RbSb2Se4 [P-1, no. 2], (10-1)-oriented surface
functional: the study of adsorption in HSE06+D4 (starting from r2SCAN+rVV10's structures)
energy change on hydrogen adsorption using the HSE06 hybrid functional with Grimme's D4 dispersion: 0.76 eV

KRh2As2 [I4/mmm, no. 139], (001)-oriented surface
functional: the study of adsorption in HSE06+D4 (starting from r2SCAN's structures)
energy change on hydrogen adsorption using the HSE06 hybrid functional with Grimme's D4 dispersion: 0.57 eV
ΔE_ads(CO) at the HSE06-D4 level: -0.52 eV
HSE06+D4 adsorption energy difference ΔE_H* − ΔE_CO*: 1.09 eV

Pr3GaO6 [Cmc2_1, no. 36], (110)-oriented surface
functional: the study of adsorption in HSE06+D4 (starting from r2SCAN's structures)
remark: at this coverage
energy change on hydrogen adsorption using the HSE06 hybrid functional with Grimme's D4 dispersion: 0.601 eV

Ca2Rh3Al [R-3m, no. 166], (10-11)-oriented surface
functional: the study of adsorption in HSE06+D4 (starting from r2SCAN's structures)
energy change on hydrogen adsorption using the HSE06 hybrid functional with Grimme's D4 dispersion: -0.85 eV
energy change on sulfur adsorption using the HSE06 hybrid functional with Grimme's D4 dispersion: -2.83 eV
HSE06-D4 adsorption energy of H relative to that of S: 1.98 eV

BaCu4As2 [R-3m, no. 166], (0001)-oriented surface
functional: the study of adsorption in HSE06+D4 (starting from r2SCAN's structures)
energy change on hydrogen adsorption using the HSE06 hybrid functional with Grimme's D4 dispersion: -0.64 eV
ΔE_ads(CO) at the HSE06-D4 level: -0.45 eV
HSE06+D4 adsorption energy difference ΔE_H* − ΔE_CO*: -0.19 eV

ScZr2N3 [Immm], (103) surface
functional: the study of adsorption in HSE06+D4 (starting from r2SCAN's structures)
energy change on hydrogen adsorption using the HSE06 hybrid functional with Grimme's D4 dispersion: -0.25 eV
energy change on chlorine adsorption using the HSE06 hybrid functional with Grimme's D4 dispersion: -2.49 eV
HSE06-D4 adsorption energy of H relative to that of Cl: 2.24 eV

Ag2CdO4 [I41/amd], (001) surface
functional: the study of adsorption in HSE06+D4 (starting from r2SCAN's structures)
energy change on hydrogen adsorption using the HSE06 hybrid functional with Grimme's D4 dispersion: -1.693 eV

Ti4GaC2 [Cmcm], (130) surface
functional: the study of adsorption in HSE06+D4 (starting from r2SCAN's structures)
energy change on hydrogen adsorption using the HSE06 hybrid functional with Grimme's D4 dispersion: -1.28 eV
energy change on nitrogen adsorption using the HSE06 hybrid functional with Grimme's D4 dispersion: -2.69 eV
HSE06-D4 adsorption energy of H relative to that of N: 1.41 eV

Sc2HfN3 [P-3m1], (11-22) surface
functional: the study of adsorption in HSE06+D4 (starting from r2SCAN's structures)
energy change on hydrogen adsorption using the HSE06 hybrid functional with Grimme's D4 dispersion: -1.58 eV
energy change on sulfur adsorption using the HSE06 hybrid functional with Grimme's D4 dispersion: -4.20 eV
HSE06-D4 adsorption energy of H relative to that of S: 2.62 eV

BaS2 [C2/c, no. 15], (10-1)-oriented surface
functional: the study of adsorption in HSE06+D4 (starting from r2SCAN+rVV10's structures)
energy change on hydrogen adsorption using the HSE06 hybrid functional with Grimme's D4 dispersion: 0.71 eV

AgSbTe [C2/m, no. 12], (100)-oriented surface
functional: the study of adsorption in HSE06+D4 (starting from r2SCAN+rVV10's structures)
energy change on hydrogen adsorption using the HSE06 hybrid functional with Grimme's D4 dispersion: 0.74 eV

La2Pd4Cu3 [C2/m, no. 12], (001)-oriented surface
functional: the study of adsorption in HSE06+D4 (starting from r2SCAN's structures)
energy change on hydrogen adsorption using the HSE06 hybrid functional with Grimme's D4 dispersion: -0.80 eV
ΔE_ads(CO) at the HSE06-D4 level: -1.272 eV
HSE06+D4 adsorption energy difference ΔE_H* − ΔE_CO*: 0.47 eV

Ti2V4O9 [P-3c1, no. 165], (0001)-oriented surface
functional: the study of adsorption in HSE06+D4 (starting from r2SCAN+rVV10's structures)
energy change on hydrogen adsorption using the HSE06 hybrid functional with Grimme's D4 dispersion: -0.29 eV

K2Pd2Sn [P-3m1, no. 164], (0001)-oriented surface
functional: the study of adsorption in HSE06+D4 (starting from r2SCAN's structures)
energy change on hydrogen adsorption using the HSE06 hybrid functional with Grimme's D4 dispersion: -0.28 eV
ΔE_ads(CO) at the HSE06-D4 level: -0.87 eV
HSE06+D4 adsorption energy difference ΔE_H* − ΔE_CO*: 0.59 eV

Sc2GeS [R-3m, no. 166], (10-14)-oriented surface
functional: the study of adsorption in HSE06+D4 (starting from r2SCAN+rVV10's structures)
energy change on hydrogen adsorption using the HSE06 hybrid functional with Grimme's D4 dispersion: -0.13 eV

LaHfN2 [R-3m, no. 166], (10-14)-oriented surface
functional: the study of adsorption in HSE06+D4 (starting from r2SCAN's structures)
energy change on hydrogen adsorption using the HSE06 hybrid functional with Grimme's D4 dispersion: -0.36 eV

Ti2NbMo2 [R-3m, no. 166], (11-20)-oriented surface
functional: the study of adsorption in HSE06+D4 (starting from r2SCAN's structures)
energy change on hydrogen adsorption using the HSE06 hybrid functional with Grimme's D4 dispersion: -1.23 eV
energy change on nitrogen adsorption using the HSE06 hybrid functional with Grimme's D4 dispersion: -3.04 eV
HSE06-D4 adsorption energy of H relative to that of N: 1.81 eV

LaRh3 [P63/mmc], (0001) surface
functional: the study of adsorption in HSE06+D4 (starting from r2SCAN's structures)
energy change on hydrogen adsorption using the HSE06 hybrid functional with Grimme's D4 dispersion: -0.97 eV

Hf4BN2 [R-3m, no. 166], (10-17)-oriented surface
functional: the study of adsorption in HSE06+D4 (starting from r2SCAN's structures)
energy change on hydrogen adsorption using the HSE06 hybrid functional with Grimme's D4 dispersion: -1.73 eV

Cu2MgSnTe4 [I-42m, no. 121], (001)-oriented surface
functional: the study of adsorption in HSE06+D4 (starting from r2SCAN+rVV10's structures)
remark: at this coverage
energy change on hydrogen adsorption using the HSE06 hybrid functional with Grimme's D4 dispersion: 1.20 eV

Rb2Pb2Se3 [C2/c], (010) surface
functional: the study of adsorption in HSE06+D4 (starting from r2SCAN+rVV10's structures)
energy change on hydrogen adsorption using the HSE06 hybrid functional with Grimme's D4 dispersion: 0.99 eV

Zr4InC3 [P6_3/mmc, no. 194], (0001)-oriented surface
functional: the study of adsorption in HSE06+D4 (starting from r2SCAN's structures)
energy change on hydrogen adsorption using the HSE06 hybrid functional with Grimme's D4 dispersion: -1.61 eV
energy change on nitrogen adsorption using the HSE06 hybrid functional with Grimme's D4 dispersion: -3.23 eV
HSE06-D4 adsorption energy of H relative to that of N: 1.61 eV

Li2Tl2SnTe4 [Fmm2, no. 42], (100)-oriented surface
functional: the study of adsorption in HSE06+D4 (starting from r2SCAN+rVV10's structures)
energy change on hydrogen adsorption using the HSE06 hybrid functional with Grimme's D4 dispersion: 1.15 eV

chalcopyrite AgAlS2 [I-42d, no. 122], (110)-oriented surface
functional: the study of adsorption in HSE06+D4 (starting from r2SCAN's structures)
energy change on hydrogen adsorption using the HSE06 hybrid functional with Grimme's D4 dispersion: 0.86 eV